Calculated properties

Calculations on Fe7Ga (I4/mmm, tetragonal) with OFR2 yield a N(E) within ~0.2 eV of E_F of 0.514 states/eV per atom, a degree of spin polarisation around E_F of -15.03 % and a highest spin moment of any atom of 2.461 μB.
With SOGGA, we obtain for AgCoP (P4/nmm, tetragonal) an atomic volume of 13 Å³/atom.
With LDA, we obtain for GeTiO4 (Cc) (-1% biaxial strain in the (100) plane) a theoretical electronic band gap of 4.1 eV.
With r²SCAN, we obtain for MgHg6Te7 (R3m) (-0.8% uniaxial strain along [0001]) an E(ε) − E(0) of 0.372 meV atom⁻¹ and a σ (uniaxial, tension positive) of -0.412 GPa.
Calculations on RbZnInBr6 (P312) with r²SCAN+D3(BJ)-ATM yield a low-frequency dielectric constant of 8.
With r²SCAN, we obtain for Sc2S3 (R-3, rhombohedral) (at 2 GPa) (remark: without LO-TO splitting) a highest Γ-point phonon frequency of 365 cm-1.
With PBEsol, we obtain for Sr2CaSe3 (P-3m1) a low-frequency dielectric constant of 12.
Calculations on L21 NbFe2Al ((110) plane strained biaxially by +2%) with LDA yield an atomic volume of 12 Å³/atom.
With PBEsol, we obtain for Mg4ZnSe5 (R3m, rhombohedral) (at 1.5 GPa) a low-frequency dielectric constant of 8.
Calculations on Ru2W3CN4 (P3m1, trigonal) with r²SCAN yield a N(E) within ~0.2 eV of E_F of 0.351 states/eV per atom, a degree of spin polarisation around E_F of -15.22 % and a highest spin moment of any atom of 1.121 μB.
With optB88-vdW, we obtain for LuBiO2I2 (P4mm) a formation enthalpy of -2.2 eV/atom.
Calculations on V2CAl (R-3m) with r²SCAN yield an in-plane ρλ product of 9.049 10⁻¹⁶ Ω m² and a bulk resistivity × MFP, c direction of 10.41 10⁻¹⁶ Ω m².
Calculations on RbGaH4 (F-43m, cubic) with GAM (remark: without LO-TO splitting) yield a highest Γ-point phonon frequency of 1769 cm-1.
Calculations on MoN2 (P-6m2, hexagonal) (at 2.5 GPa) with PBEsol (remark: without LO-TO splitting) yield a highest Γ-point phonon frequency of 1115 cm-1.
Calculations on Cs2TlInTe2 (Pm, monoclinic) (1/1 superlattice) with r²SCAN (remark: doubtful: two programs disagree under PBEsol) yield an effective mass of electrons of 0.90 m0.
Calculations on LiCo6P4 (P-6m2) with r²SCAN yield a mass per unit volume of 6.694 g/cm3, an average nearest-neighbor distance ⟨d_NN⟩ of 2.234 angstrom, a lattice constant a of 6.470 angstrom, a c-axis length of 3.315 angstrom and a ⟨d⟩ from the Li site to its 12 NNs of 2.713 angstrom.
With PBEsol, we obtain for MgZn2SSe2 (I-4m2, tetragonal) ((100) plane strained biaxially by +2%) a theoretical smallest valence-to-conduction band gap at the same k-point of 1.574 eV.
With PBEsol, we obtain for NbWSi2C4 (P3m1, trigonal) an atomic volume of 12 Å³/atom.
Calculations on Rb3TaSeTe3 (R3m, rhombohedral) with r²SCAN (remark: without LO-TO splitting) yield a highest Γ-point phonon frequency of 282 cm-1.
Calculations on Na2La4Ta2S11O (P1, triclinic) (at 6 GPa) with PBEsol (remark: without LO-TO splitting) yield a highest Γ-point phonon frequency of 607 cm-1.
Calculations on NaLi3Te2 (P-4m2) with PBEsol+D3 yield a Hill shear modulus of 14.22 GPa, a VRH Young's modulus of 36.08 GPa, an elastic constant C11 of 48.48 GPa, an elastic constant C12 of 13.64 GPa and an elastic constant C13 of 16.16 GPa.
Calculations on AgTlS (P3m1, trigonal) (keeping the KTlS lattice) with HSE06 yield a theoretical electronic band gap of 1.0 eV.
Calculations on CrBiO4 (C2/c) with HSE06 (remark: doubtful: it relaxed to a cell whose proportions differ from the given one's by over 8%) yield a highest spin moment of any atom of 0.841 μB.
With PBEsol, we obtain for RbAuF6 (R-3, rhombohedral) a hole conductivity effective mass (directional harmonic mean) of 4.625 m0, a Hill shear modulus of 6.56 GPa, a VRH Young's modulus of 16.75 GPa, an elastic constant C11 of 22.02 GPa and an elastic constant C12 of 7.12 GPa.